Computed values

Task: estimate the PBEsol result for FeCoSi4 (space group I422).
Answer: formation enthalpy -0.44 eV per atom

Task: estimate the optB88-vdW result for ordered CdS₀.₄Te₀.₆ (space group No. 44) (remark: doubtful: it includes the strain energy of another functional's geometry).
Answer: formation enthalpy -0.54 eV per atom

Q: What does PET-OMat-S (machine-learned potential) give for CsAgBr₂ (space group No. 166)?
A: The formation enthalpy is -1.11 eV per atom.

Q: What does r2SCAN give for Mg₂ScWS₃O₃ (space group No. 1)?
A: The formation enthalpy is -1.99 eV per atom.